Relaxed structures from a DFT study of interstitial Cr at the Frank partial of vacancy type in Si (Fd-3m)

They can include metastable forms and reference structures, such as a clean host or a free molecule. Learned potentials proposed many of the starting structures, and made any amorphous part.

The defect in the dipole's cell (CrSi616, net moment 4 μB), relaxed in r2SCAN:
617
Lattice="21.269 -20.057 -2.2998 19.0102 20.057 1.6686 0 0 15.3992" pbc="T T T"
Si 31.863 -7.051 -0.555
Si 34.036 -6.039 -0.586
Si 34.047 -3.642 -0.609
Si 29.615 -3.282 -0.603
Si 36.283 -2.785 -0.62
Si 22.99 -13.399 -0.361
Si 23.015 -11.053 -0.365
Si 29.714 -10.597 -0.447
Si 25.239 -10.198 -0.394
Si 25.256 -7.853 -0.394
Si 20.739 -7.298 -0.358
Si 27.44 -6.898 -0.426
Si 20.728 -4.991 -0.355
Si 27.532 -4.564 -0.433
Si 22.93 -4.221 -0.37
Si 18.596 -1.135 -0.368
Si 18.439 -17.279 -0.336
Si 20.711 -16.529 -0.345
Si 20.737 -14.181 -0.34
Si 16.194 -13.312 -0.3
Si 16.204 -10.952 -0.293
Si 18.485 -10.338 -0.329
Si 18.499 -8.02 -0.337
Si 14.019 -6.88 -0.293
Si 14.037 -4.547 -0.329
Si 16.343 -4.17 -0.345
Si 22.761 -1.942 -0.307
Si 11.761 -9.713 -0.194
Si 11.73 -7.326 -0.163
Cr 27.617 -1.932 -0.192
Si 24.863 -1.095 -0.234
Si 7.36 -6.053 -0.084
Si 24.857 1.169 -0.133
Si 7.394 -3.635 -0.042
Si 9.663 -2.886 -0.047
Si 2.821 -0.382 0.044
Si 27.131 1.42 0.009
Si 7.314 0.438 0.13
Si 9.549 -0.348 0.241
Si 30.781 0.444 1.122
Si 32.988 -0.409 1.213
Si 30.759 -3.926 1.343
Si 32.918 -2.851 1.314
Si 13.18 -1.367 1.275
Si 39.705 -0.379 1.306
Si 37.458 0.395 1.284
Si 30.728 -6.339 1.381
Si 15.458 -1.137 1.432
Si 30.64 2.948 1.402
Si 32.903 3.679 1.372
Si 32.932 6.09 1.409
Si 26.369 -13.263 1.539
Si 26.395 -10.89 1.526
Si 28.576 -9.892 1.489
Si 28.619 -7.507 1.488
Si 24.121 -7.146 1.539
Si 24.121 -4.815 1.542
Si 26.318 -3.884 1.508
Si 15.431 1.128 1.529
Si 28.556 7.357 1.489
Si 28.523 9.743 1.519
Si 21.863 -17.289 1.578
Si 24.121 -16.493 1.57
Si 17.322 -14.121 1.617
Si 24.141 -14.131 1.562
Si 19.598 -13.423 1.591
Si 19.623 -11.084 1.592
Si 21.877 -10.319 1.565
Si 15.111 -10.092 1.64
Si 21.894 -7.986 1.564
Si 15.108 -7.748 1.627
Si 17.398 -7.241 1.592
Si 17.42 -4.943 1.581
Si 19.639 -4.226 1.575
Si 12.967 -3.655 1.594
Si 19.617 -1.92 1.562
Si 21.762 -1.148 1.618
Si 17.538 1.951 1.603
Si 26.252 4.578 1.65
Si 26.267 6.911 1.615
Si 21.801 10.359 1.649
Si 24.082 10.98 1.615
Si 24.095 13.342 1.625
Si 12.838 -10.643 1.713
Si 21.705 1.152 1.674
Si 17.358 4.229 1.678
Si 23.95 4.19 1.66
Si 12.774 4.423 1.738
Si 19.558 5.007 1.668
Si 19.548 7.314 1.675
Si 14.991 7.81 1.713
Si 21.787 8.04 1.654
Si 15.021 10.17 1.715
Si 17.25 11.044 1.686
Si 17.28 13.397 1.683
Si 19.536 14.187 1.662
Si 19.565 16.538 1.669
Si 21.838 17.291 1.661
Si 8.415 -6.997 1.825
Si 10.659 -6.369 1.787
Si 10.663 -3.95 1.836
Si 26.001 -1.574 1.752
Si 23.847 1.918 1.772
Si 12.801 6.801 1.753
Si 10.564 10.601 1.767
Si 3.978 -3.552 1.911
Si 6.249 -2.802 1.9
Si 3.996 2.799 1.944
Si 10.693 3.146 1.932
Si 6.231 3.659 1.935
Si 6.241 6.052 1.91
Si 8.418 7.055 1.877
Si 6.197 -0.39 2.03
Si 27.707 0.106 1.955
Si 3.96 0.406 1.981
Si 10.567 0.68 2.223
Si 29.738 -0.657 2.94
Si 12.606 -0.118 3.142
Si 34.051 -3.646 3.238
Si 29.605 -3.128 3.232
Si 36.285 -2.786 3.231
Si 36.33 -0.392 3.204
Si 34.101 0.412 3.158
Si 31.865 -7.065 3.302
Si 34.036 -6.043 3.264
Si 34.038 2.826 3.278
Si 36.306 3.572 3.266
Si 29.716 -10.603 3.407
Si 27.479 -6.789 3.414
Si 27.522 -4.404 3.421
Si 16.457 -1.9 3.375
Si 14.222 1.584 3.448
Si 29.629 3.997 3.351
Si 29.623 6.41 3.396
Si 31.87 7.027 3.351
Si 18.444 -17.275 3.516
Si 20.716 -16.523 3.506
Si 20.744 -14.173 3.511
Si 22.999 -13.385 3.49
Si 16.186 -13.321 3.55
Si 23.029 -11.033 3.485
Si 18.481 -10.342 3.522
Si 25.257 -10.161 3.455
Si 18.496 -8.023 3.514
Si 25.292 -7.801 3.456
Si 20.735 -7.3 3.494
Si 20.731 -4.993 3.496
Si 14.037 -4.546 3.521
Si 16.343 -4.169 3.505
Si 22.935 -4.223 3.485
Si 18.6 -1.135 3.478
Si 18.547 1.165 3.53
Si 25.177 7.776 3.544
Si 25.173 10.12 3.533
Si 27.447 10.672 3.462
Si 16.199 -10.959 3.557
Si 14.019 -6.88 3.557
Si 22.746 -1.944 3.554
Si 20.689 1.936 3.59
Si 27.329 3.667 3.565
Si 13.974 3.87 3.638
Si 20.653 4.242 3.588
Si 16.162 4.822 3.613
Si 22.87 4.963 3.583
Si 16.158 7.15 3.63
Si 22.889 7.261 3.575
Si 18.385 7.997 3.605
Si 18.402 10.329 3.605
Si 13.88 10.89 3.646
Si 20.656 11.1 3.579
Si 13.907 13.268 3.636
Si 20.683 13.438 3.582
Si 16.135 14.139 3.611
Si 22.96 14.142 3.558
Si 16.157 16.503 3.604
Si 18.415 17.3 3.597
Si 11.761 -9.713 3.656
Si 11.73 -7.326 3.687
Si 24.841 -1.1 3.686
Si 24.856 1.167 3.715
Si 11.665 7.495 3.691
Si 11.701 9.885 3.687
Si 7.36 -6.052 3.766
Si 7.394 -3.635 3.807
Si 9.663 -2.886 3.803
Si 9.56 6.323 3.801
Si 2.821 -0.382 3.894
Si 0.574 0.391 3.871
Si 27.139 1.364 3.851
Si 7.367 2.874 3.864
Si 9.548 3.893 3.851
Si 7.313 0.438 3.981
Si 9.549 -0.348 4.091
Si 30.736 0.37 4.933
Si 32.971 -0.419 5.048
Si 13.182 -1.367 5.124
Si 37.466 0.397 5.139
Si 30.722 -6.315 5.22
Si 30.738 -3.881 5.169
Si 32.917 -2.858 5.16
Si 39.71 -0.379 5.16
Si 30.623 2.911 5.225
Si 32.892 3.658 5.219
Si 28.577 -9.876 5.333
Si 28.615 -7.485 5.328
Si 15.46 -1.137 5.28
Si 32.922 6.077 5.259
Si 28.554 7.361 5.342
Si 21.865 -17.287 5.428
Si 24.122 -16.49 5.42
Si 24.144 -14.127 5.412
Si 19.597 -13.423 5.44
Si 26.371 -13.256 5.387
Si 19.624 -11.084 5.441
Si 26.399 -10.88 5.375
Si 21.878 -10.317 5.414
Si 21.898 -7.984 5.413
Si 17.396 -7.243 5.442
Si 24.126 -7.14 5.388
Si 17.419 -4.945 5.43
Si 24.128 -4.812 5.402
Si 19.638 -4.228 5.424
Si 26.317 -3.861 5.373
Si 12.967 -3.654 5.444
Si 19.605 -1.922 5.415
Si 15.431 1.128 5.377
Si 17.539 1.95 5.45
Si 28.522 9.746 5.372
Si 17.32 -14.123 5.466
Si 15.109 -10.095 5.49
Si 15.106 -7.75 5.476
Si 21.747 -1.15 5.477
Si 21.705 1.15 5.521
Si 17.358 4.229 5.527
Si 23.949 4.189 5.508
Si 26.255 4.563 5.487
Si 19.558 5.006 5.517
Si 26.268 6.901 5.458
Si 19.548 7.313 5.524
Si 21.786 8.04 5.503
Si 21.8 10.359 5.498
Si 17.25 11.044 5.535
Si 24.081 10.982 5.464
Si 24.095 13.344 5.474
Si 17.28 13.397 5.533
Si 19.536 14.187 5.512
Si 19.565 16.538 5.519
Si 21.839 17.291 5.511
Si 12.836 -10.645 5.563
Si 10.658 -6.368 5.637
Si 26.088 -1.575 5.579
Si 23.848 1.917 5.623
Si 12.774 4.423 5.588
Si 12.801 6.801 5.603
Si 14.991 7.81 5.563
Si 15.022 10.17 5.565
Si 10.566 10.591 5.623
Si 8.414 -6.995 5.675
Si 10.663 -3.95 5.685
Si 6.249 -2.803 5.75
Si 8.419 7.051 5.729
Si 3.978 -3.551 5.761
Si 3.96 0.405 5.832
Si 3.996 2.798 5.795
Si 10.693 3.147 5.782
Si 6.231 3.657 5.786
Si 6.241 6.051 5.761
Si 6.197 -0.39 5.88
Si 27.697 0.138 5.857
Si 10.568 0.68 6.073
Si 29.723 -0.666 6.805
Si 36.32 -0.391 7.048
Si 12.608 -0.118 6.992
Si 34.083 0.408 7.001
Si 31.86 -7.046 7.146
Si 34.037 -6.042 7.113
Si 34.049 -3.646 7.089
Si 29.594 -3.135 7.087
Si 36.284 -2.786 7.08
Si 34.032 2.822 7.128
Si 36.303 3.57 7.115
Si 16.453 -1.901 7.227
Si 29.625 3.976 7.191
Si 29.625 6.396 7.239
Si 31.869 7.023 7.2
Si 22.999 -13.385 7.339
Si 23.029 -11.033 7.335
Si 29.714 -10.591 7.253
Si 25.257 -10.161 7.305
Si 25.292 -7.801 7.305
Si 20.737 -7.299 7.342
Si 27.481 -6.794 7.267
Si 20.731 -4.993 7.346
Si 27.517 -4.416 7.276
Si 22.932 -4.218 7.336
Si 18.594 -1.136 7.331
Si 14.225 1.584 7.298
Si 27.445 10.676 7.312
Si 18.44 -17.276 7.365
Si 20.714 -16.524 7.355
Si 20.743 -14.174 7.36
Si 16.185 -13.322 7.399
Si 16.199 -10.959 7.406
Si 18.481 -10.342 7.371
Si 18.497 -8.023 7.363
Si 14.018 -6.881 7.406
Si 14.037 -4.547 7.37
Si 16.343 -4.17 7.355
Si 22.754 -1.939 7.404
Si 18.543 1.164 7.378
Si 20.685 1.935 7.436
Si 27.32 3.681 7.419
Si 20.652 4.242 7.437
Si 22.869 4.963 7.432
Si 22.888 7.262 7.424
Si 25.177 7.774 7.387
Si 25.173 10.118 7.379
Si 20.656 11.099 7.429
Si 20.682 13.438 7.432
Si 22.96 14.142 7.408
Si 18.417 17.3 7.448
Si 11.76 -9.714 7.505
Si 11.729 -7.327 7.536
Si 24.859 -1.113 7.481
Si 13.975 3.869 7.488
Si 16.163 4.822 7.462
Si 16.159 7.149 7.48
Si 11.668 7.492 7.543
Si 18.385 7.996 7.454
Si 11.704 9.88 7.54
Si 18.402 10.329 7.455
Si 13.881 10.889 7.496
Si 13.908 13.267 7.485
Si 16.136 14.138 7.462
Si 16.159 16.502 7.455
Si 7.36 -6.052 7.617
Si 24.837 1.153 7.57
Si 7.394 -3.635 7.657
Si 9.663 -2.886 7.652
Si 2.822 -0.382 7.746
Si 0.576 0.393 7.724
Si 27.113 1.391 7.721
Si 7.368 2.874 7.714
Si 9.549 3.892 7.702
Si 9.561 6.322 7.653
Si 7.314 0.438 7.831
Si 9.55 -0.348 7.941
Si 30.733 0.366 8.794
Si 32.968 -0.421 8.902
Si 30.736 -3.88 9.021
Si 32.916 -2.858 9.012
Si 13.18 -1.367 8.975
Si 39.702 -0.379 9.008
Si 37.453 0.396 8.988
Si 30.72 -6.314 9.074
Si 15.457 -1.137 9.131
Si 30.619 2.91 9.078
Si 32.888 3.658 9.069
Si 32.921 6.076 9.109
Si 26.371 -13.257 9.237
Si 26.399 -10.88 9.225
Si 28.577 -9.876 9.185
Si 28.615 -7.485 9.181
Si 24.126 -7.139 9.237
Si 26.317 -3.861 9.227
Si 15.433 1.128 9.227
Si 28.554 7.357 9.186
Si 28.521 9.744 9.218
Si 21.864 -17.287 9.277
Si 24.122 -16.49 9.269
Si 17.32 -14.123 9.316
Si 24.143 -14.127 9.261
Si 19.597 -13.423 9.29
Si 19.624 -11.084 9.291
Si 21.878 -10.316 9.264
Si 15.109 -10.095 9.339
Si 21.898 -7.984 9.262
Si 15.107 -7.75 9.326
Si 17.396 -7.243 9.291
Si 17.42 -4.945 9.281
Si 24.128 -4.811 9.25
Si 19.639 -4.228 9.275
Si 12.967 -3.654 9.293
Si 19.607 -1.922 9.265
Si 21.749 -1.15 9.324
Si 17.541 1.951 9.301
Si 26.248 4.58 9.338
Si 26.264 6.912 9.307
Si 21.801 10.359 9.348
Si 24.082 10.981 9.313
Si 24.095 13.342 9.323
Si 12.836 -10.645 9.412
Si 26.081 -1.571 9.397
Si 21.69 1.15 9.372
Si 17.359 4.229 9.377
Si 23.946 4.191 9.357
Si 12.776 4.42 9.438
Si 19.559 5.006 9.366
Si 19.548 7.313 9.374
Si 14.992 7.809 9.414
Si 21.787 8.04 9.353
Si 15.022 10.17 9.416
Si 17.251 11.044 9.386
Si 17.28 13.396 9.384
Si 19.536 14.187 9.363
Si 19.566 16.537 9.37
Si 21.839 17.291 9.362
Si 8.415 -6.997 9.524
Si 10.659 -6.369 9.486
Si 10.663 -3.95 9.535
Si 23.828 1.92 9.466
Si 12.803 6.798 9.454
Si 10.565 10.604 9.468
Si 3.979 -3.553 9.611
Si 6.249 -2.803 9.6
Si 3.997 2.8 9.645
Si 10.695 3.145 9.632
Si 6.232 3.661 9.635
Si 6.242 6.055 9.609
Si 8.419 7.059 9.577
Si 6.198 -0.39 9.73
Si 27.683 0.144 9.704
Si 3.962 0.407 9.681
Si 10.568 0.679 9.923
Si 29.703 -0.662 10.662
Si 12.607 -0.118 10.843
Si 34.047 -3.644 10.942
Si 29.591 -3.127 10.937
Si 36.282 -2.785 10.93
Si 36.31 -0.391 10.902
Si 34.07 0.41 10.858
Si 31.858 -7.055 10.996
Si 34.033 -6.041 10.966
Si 34.03 2.823 10.977
Si 36.301 3.57 10.965
Si 29.621 3.984 11.04
Si 31.867 7.024 11.05
Si 29.715 -10.6 11.101
Si 27.478 -6.792 11.12
Si 27.518 -4.41 11.131
Si 16.453 -1.9 11.077
Si 14.225 1.584 11.148
Si 29.621 6.401 11.086
Si 18.44 -17.275 11.214
Si 20.714 -16.524 11.204
Si 20.743 -14.173 11.21
Si 22.998 -13.385 11.189
Si 16.185 -13.321 11.248
Si 23.029 -11.033 11.184
Si 18.481 -10.342 11.22
Si 25.257 -10.162 11.155
Si 18.496 -8.023 11.212
Si 25.292 -7.803 11.154
Si 20.736 -7.3 11.191
Si 20.733 -4.994 11.197
Si 14.036 -4.546 11.22
Si 16.342 -4.169 11.204
Si 22.938 -4.223 11.188
Si 18.595 -1.135 11.18
Si 18.543 1.165 11.231
Si 25.176 7.779 11.239
Si 25.173 10.121 11.23
Si 27.447 10.672 11.162
Si 16.199 -10.959 11.256
Si 14.019 -6.88 11.256
Si 22.747 -1.945 11.255
Si 24.846 -1.1 11.289
Si 20.685 1.937 11.291
Si 27.316 3.698 11.263
Si 13.975 3.868 11.338
Si 20.652 4.244 11.288
Si 16.163 4.822 11.313
Si 22.869 4.964 11.283
Si 16.159 7.149 11.33
Si 22.889 7.262 11.275
Si 18.386 7.996 11.304
Si 18.403 10.329 11.306
Si 13.88 10.89 11.346
Si 20.657 11.099 11.279
Si 13.905 13.269 11.337
Si 20.683 13.438 11.282
Si 16.134 14.139 11.312
Si 22.96 14.141 11.257
Si 16.157 16.503 11.305
Si 18.415 17.301 11.297
Si 11.761 -9.713 11.355
Si 11.73 -7.326 11.386
Si 24.817 1.165 11.414
Si 11.667 7.494 11.39
Si 11.702 9.884 11.386
Si 7.36 -6.053 11.466
Si 7.394 -3.636 11.507
Si 9.663 -2.886 11.502
Si 27.086 1.412 11.55
Si 9.549 3.893 11.55
Si 9.561 6.324 11.5
Si 2.821 -0.382 11.593
Si 0.574 0.393 11.57
Si 7.368 2.874 11.563
Si 7.315 0.438 11.68
Si 9.55 -0.349 11.791
Si 30.68 0.376 12.658
Si 30.751 -3.894 12.846
Si 13.181 -1.367 12.825
Si 32.937 -0.409 12.76
Si 37.457 0.397 12.834
Si 30.719 -6.32 12.922
Si 32.913 -2.849 12.863
Si 39.704 -0.379 12.855
Si 30.612 2.914 12.922
Si 32.885 3.658 12.918
Si 28.574 -9.889 13.032
Si 28.614 -7.502 13.027
Si 15.459 -1.137 12.982
Si 32.92 6.077 12.959
Si 28.556 7.356 13.039
Si 21.862 -17.289 13.127
Si 24.12 -16.493 13.118
Si 24.141 -14.131 13.11
Si 19.597 -13.423 13.139
Si 26.369 -13.263 13.085
Si 19.624 -11.084 13.14
Si 26.395 -10.89 13.073
Si 21.877 -10.318 13.113
Si 21.897 -7.984 13.111
Si 17.398 -7.241 13.141
Si 24.125 -7.144 13.086
Si 17.419 -4.944 13.129
Si 24.136 -4.813 13.106
Si 19.637 -4.226 13.122
Si 26.331 -3.858 13.091
Si 12.967 -3.655 13.143
Si 19.606 -1.92 13.115
Si 15.432 1.128 13.079
Si 28.523 9.743 13.069
Si 17.32 -14.122 13.165
Si 15.111 -10.093 13.189
Si 15.108 -7.749 13.175
Si 26.07 -1.534 13.206
Si 21.748 -1.146 13.173
Si 21.696 1.154 13.227
Si 17.539 1.95 13.153
Si 17.359 4.229 13.228
Si 23.948 4.192 13.208
Si 26.25 4.583 13.19
Si 19.559 5.007 13.218
Si 26.265 6.914 13.158
Si 19.548 7.313 13.225
Si 21.787 8.04 13.204
Si 21.801 10.359 13.199
Si 17.251 11.044 13.235
Si 24.082 10.98 13.165
Si 24.096 13.342 13.174
Si 17.28 13.396 13.233
Si 19.536 14.187 13.212
Si 19.565 16.537 13.219
Si 21.839 17.291 13.211
Si 12.837 -10.642 13.262
Si 10.659 -6.369 13.336
Si 23.837 1.922 13.329
Si 12.775 4.423 13.288
Si 12.802 6.801 13.303
Si 14.991 7.81 13.263
Si 15.022 10.17 13.265
Si 10.564 10.597 13.316
Si 8.415 -6.997 13.374
Si 10.663 -3.95 13.385
Si 6.249 -2.803 13.449
Si 8.419 7.053 13.426
Si 3.979 -3.552 13.46
Si 27.733 0.211 13.528
Si 3.96 0.406 13.53
Si 3.996 2.798 13.494
Si 10.694 3.146 13.482
Si 6.231 3.658 13.484
Si 6.241 6.051 13.458
Si 6.197 -0.39 13.579
Si 10.567 0.68 13.773
Si 29.75 -0.623 14.586
Si 36.318 -0.391 14.746
Si 12.607 -0.118 14.692
Si 34.082 0.413 14.699
Si 34.031 2.828 14.827
Si 36.301 3.571 14.814
Si 16.454 -1.901 14.928
Si 29.63 3.983 14.898
Si 29.628 6.399 14.939
Si 31.871 7.028 14.9
Si 14.223 1.585 14.998
Si 27.447 10.673 15.011
Si 18.543 1.165 15.082
Si 20.685 1.937 15.143
Si 27.32 3.713 15.119
Si 20.653 4.243 15.139
Si 22.87 4.963 15.134
Si 22.889 7.262 15.126
Si 25.178 7.774 15.092
Si 25.174 10.119 15.082
Si 20.657 11.099 15.129
Si 20.683 13.438 15.132
Si 22.96 14.141 15.107
Si 18.415 17.301 15.146
Si 13.974 3.87 15.188
Si 16.163 4.822 15.163
Si 16.159 7.149 15.18
Si 11.666 7.495 15.24
Si 18.385 7.997 15.154
Si 11.702 9.884 15.236
Si 18.403 10.329 15.155
Si 13.88 10.891 15.196
Si 13.906 13.269 15.186
Si 16.135 14.139 15.161
Si 16.157 16.503 15.154
Si 0.574 0.391 15.42
Si 7.367 2.874 15.413
Si 9.548 3.893 15.4
Si 9.56 6.323 15.35
